{"compound": "low-density a-InGaZnO4 model with ρ = 5.24 g·cm⁻³", "system": "In atom (bonded to 5 O; 2.85 Å from the defect) at interstitial H (charge -1; as H on metal; nearest metals In at 1.8 Å, In at 2.9 Å, Zn at 3.3 Å, In at 3.4 Å and Zn at 3.5 Å)", "method": "r2SCAN meta-GGA", "remark": "such values missed their lab check, which had only other elements; a learned potential made the glass; usually not the lowest form at this charge", "¹¹⁵In C_Q [MHz]": 298, "quadrupole asymmetry parameter η": 0.86}